{"compound": "diamond cubic Si", "space_group": "Fd3̄m", "system": "substitutional Ge adjacent to an interstitial C atom (Ge_Si–Cᵢ), charge +1, spin 1/2, about Cs symmetry, nucleus: Si with 4 Si at 2.34 to 2.36 Å, 3.28 Å from the atom with the most spin, mean of 2 alike", "method": "r²SCAN on HSE06 geometries", "remark": "sensitive to the k-mesh; rough, as it's sensitive to the k-mesh; the isotropic part lacks core polarization", "Si-29 contact hyperfine constant [MHz]": -28.4, "anisotropic HF interaction constant b for ²⁹Si (defined by A∥ = a + 2b) [MHz]": -5.02}
{"compound": "β-Si₃N₄", "space_group": "P6₃/m", "system": "interstitial Au atom (Auᵢ), charge 0, spin 1/2, about C3h symmetry, nucleus: Si with 4 N at 1.73 Å, 6.06 Å from the atom with the most spin, mean of 6 alike", "method": "DD-PBE0 on HSE06 geometries", "remark": "the isotropic part lacks core polarization", "Si-29 contact hyperfine constant [MHz]": -0.97, "anisotropic HF interaction constant b for ²⁹Si (defined by A∥ = a + 2b) [MHz]": -0.05}